Simulation summary

compound; case; functional; remark; result
MeNH2 adsorbed on bare TiN(100); molecular adsorbate, areal density 0.86 nm⁻²; r2SCAN+rVV10; the program warned about an electronic state; "shortest adsorbate–surface N–Ti distance 2.28 Å; largest-magnitude change in C-N bond length on adsorption (signed) 0.007 Å; largest-magnitude change in C-H bond length on adsorption (signed) -0.007 Å; largest-magnitude change in N-H bond length on adsorption (signed) 0.004 Å"
SiH(NMe2)3 adsorbed on bare Ti(0001); molecular adsorbate, areal density 0.84 nm⁻²; r2SCAN+rVV10; "the slab's magnetism is unchecked; the slab's magnetism is probably much exaggerated; at best metastable, as a reacted form is lower in r2SCAN+rVV10"; "shortest adsorbate–surface N–Ti distance 2.36 Å; largest-magnitude change in Si-N bond length on adsorption (signed) 0.081 Å; largest-magnitude change in C-N bond length on adsorption (signed) 0.045 Å"